DFT results

gaseous AcOH, name: acetic acid by CCSD(T)//ωB97X-D3(BJ) -> vertical ionization energy 10.93 eV, adiabatic ionization energy 10.61 eV
gaseous Sn(SH), name: (sulfanyl)tin by PBE0-D3(BJ)//ωB97X-D3(BJ) (remark: not checked against measurements) -> vertical ionization energy 7.08 eV, adiabatic ionization energy 7.05 eV, vertical electron affinity 1.04 eV, adiabatic electron affinity 1.18 eV, anion vertical detachment energy 1.24 eV
gaseous HfCl2(NH2)2, name: diamidodichlorohafnium by PBE0-D3(BJ)//ωB97X-D3(BJ) (remark: not checked against measurements) -> vertical ionization energy 9.68 eV, adiabatic ionization energy 8.96 eV, adiabatic electron affinity 0.16 eV, anion vertical detachment energy 1.74 eV
gaseous Ti(iPr)Cl3, name: trichloro(isopropyl)titanium by B2GP-PLYP-D3(BJ)//ωB97X-D3(BJ) (remark: not checked against measurements) -> vertical ionization energy 9.49 eV, adiabatic ionization energy 8.75 eV, vertical electron affinity 1.49 eV, adiabatic electron affinity 2.01 eV, anion vertical detachment energy 2.38 eV